Computed values

the Ru_6 cluster on a 1T-PtSe2 monolayer (no chemical reaction with the support) was studied in HSE06+D3(BJ)//r2SCAN+rVV10 (remark: the same calculation in r2SCAN+rVV10 missed its lab check; rests on an intact structure that is metastable against reacting with the surface; the program warned about an electronic state; the flat form isn't level), where its energy of the heaped or upright form less the flat-lying form equals -1.27 eV.
an adsorbed magnesium cluster of 4 atoms on single-layer WSe2 (no chemical reaction with the support) was studied in rev-vdW-DF2 (remark: the same calculation in r2SCAN+rVV10 missed its lab check), where its energy of the heaped or upright form less the flat-lying form equals 0.08 eV.
Within r2SCAN+rVV10, Ni_5 on clean MgO(100) (no chemical reaction with the support) (remark: this method missed its lab check; the flat form isn't level) is found to have an energy of the heaped or upright form less the flat-lying form of -0.89 eV.
Within RPBE, a 4-atom Ta cluster on Cu(100) (unreacted with the surface) (remark: the same calculation in r2SCAN+rVV10 missed its lab check) is found to have an energy of the heaped or upright form less the flat-lying form of 0.93 eV.
Within rev-vdW-DF2, a 3-atom Ta cluster on bare monoclinic HfO2(-111) (unreacted with the surface) (remark: the same calculation in r2SCAN+rVV10 missed its lab check) is found to have an energy of the heaped or upright form less the flat-lying form of 2.25 eV.
Within DFT-PBEsol, an adsorbed titanium cluster of 2 atoms on clean α-Al2O3(0001) (no chemical reaction with the support) (remark: the same calculation in r2SCAN+rVV10 missed its lab check) is found to have an energy of the heaped or upright form less the flat-lying form of 1.69 eV.
Ir6/Ir(111) (no chemical reaction with the support) was studied in r2SCAN+rVV10 (remark: this method missed its lab check; the program warned about an electronic state), where its energy of the heaped or upright form less the flat-lying form equals 1.01 eV.
Within HSE06+D3(BJ)//r2SCAN+rVV10, a 4-atom Rh cluster on bare AlN(10-10) (unreacted with the surface) (remark: the same calculation in r2SCAN+rVV10 missed its lab check; a larger cell may hold a lower, longer shape) is found to have an energy of the heaped or upright form less the flat-lying form of 0.16 eV.